Computed values

monoclinic In2Al3GaAs6 (C2, No. 5) by HSE03 (remark: doubtful: it includes the strain energy of another functional's geometry) => energy of mixing from InGa2As3 and InAl2As3 in the I-4m2 structure 1.023 meV/atom